MgPt2 intermetallic in I41/amd, No. 141, point defect Vac_Pt^{0} (next to 6 Mg and 6 Pt), supercell size: 24 atoms
functional: DFT (PBEsol)
density of states within about 0.4 eV of the Fermi level: 0.529 states/eV per atom

zirconium tantalum tungsten silicide (Zr2TaWSi2) in Pmn21, No. 31
functional: r2SCAN meta-GGA
density of states within about 0.4 eV of the Fermi level: 0.273 states/eV per atom

FeGa intermetallic in R-3m, No. 166
functional: vdW-DF2
density of states within about 0.4 eV of the Fermi level: 0.786 states/eV per atom
spin polarisation near the Fermi level: -29.66 %
largest spin moment on one atom: 2.043 μB

B20 PtAl, vanadium atom occupying an Al lattice site, 1-in-32 replacement
functional: HISS
remark: doubtful: the cell isn't fully relaxed
density of states within about 0.4 eV of the Fermi level: 0.119 states/eV per atom